Calculations on monoclinic (P21/c) ZrO₂ where Ga and Sc occupy 6.25% and 6.25% of the cation sites and compensating vacancies occupy 3.12% of the O sites (fully relaxed Zr₂₈Ga₂Sc₂O₆₂ supercell, one special quasi-random structure) with r2SCAN (remark: not checked against measurements) yield a mean optical permittivity of 4.73.
With r²SCAN-D4//ωB97X-D3(BJ), we obtain for the gas-phase dissociative ionization e⁻ + GaMeBr2 → GaBr2⁺ + CH3 + 2 e⁻ (remark: not checked against measurements) a thermochemical threshold energy at 0 K of 10.80 eV.
Calculations on the gas-phase reaction SiH3(iBu) → SiH4 + Me2C=CH2 with r²SCAN-D4//PBE0-D3(BJ) (remark: not checked against measurements) yield a reaction enthalpy at 298 K of 102.1 kJ/mol.
With optB86b-vdW, we obtain for a stack of MoSe2, MoSe2 and WSe2 (bottom to top) in AbA BcB CbC stacking (sites lettered from the bottom, anions in capitals, strained to a common lattice) (remark: not checked against measurements) a lattice constant of 3.293 Å, an interlayer binding energy (per interface) of 25.18 meV/Å², an electrostatic potential step (vacuum above minus below) of -13.2 mV and an out-of-plane 2D polarization (positive upward) of -0.117 pC/m.